First-principles data

HSE06 hybrid DFT run on monoclinic HfO2 (P21/c), Mg on Hf's site next to S on O's site, charge -1, spin 1/2, on the O site with 3 Hf at a mean 2.08 Å, about C1 symmetry, nucleus: O with 3 Hf at 2.08 to 2.14 Å, 3.0 Å from the atom with the most spin (remark: this charge is never the stable one) finished: net p spin on the atom (in its PAW sphere) = 0.019 electrons
HSE06 hybrid DFT run on α-aluminum(III) oxide, Cl_O-Zn_Al, charge +1, spin 1/2, about C1 symmetry, nucleus: O with 3 Al at 1.82 to 1.92 Å, 2.68 Å from the atom with the most spin finished: net p spin on the atom (in its PAW sphere) = 0.022 electrons
HSE06 hybrid DFT run on β-Ga2O3 (C2/m), Fe on Ga's site, charge -1, spin 2, on the Ga site with 6 O at a mean 2.00 Å, about Cs symmetry, nucleus: O with 2 Ga at 1.81 Å and 1 Fe at 2.01 Å, 2.01 Å from the atom with the most spin finished: net p spin on the atom (in its PAW sphere) = 0.029 electrons